First-principles data

| compound | space group | system | theory | remark | mass-weighted atomic displacement between the relaxed 0 and -1 charge states [amu^½ Å] | maximum atomic displacement between charge states 0 and -1 [Å] |
|---|---|---|---|---|---|---|
| monoclinic HfO2 | P21/c | Bi on Hf's site, net spin 1 μB at charge 0 and 0 μB at charge -1 | DD-r²SCAN | one charge is never the lowest (negative U) | 1.47 | 0.13 |